- Zr$_3$VCN$_3$ (P4/mmm, no. 123): PBEsol (remark: not the ground state) transverse sound velocity v$_t$ of the polycrystalline aggregate 4.969 km/s, Debye temperature (elastic) 729.8 K
- Mo$_2$Ag$_3$Co$_3$ (Amm2, no. 38), uniaxially strained by +3% along [010]: PBEsol cell volume per atom 14.1 Å^3/atom